{"formula": "monoclinic InAlAsP", "sg": "Cm, monoclinic", "xc": "r²SCAN+D3(BJ)", "remark": "doubtful: it includes the strain energy of another functional's geometry", "E_mix (ref. InAlAs₂ and InAlP₂, both Cm) [meV atom⁻¹]": 3.251}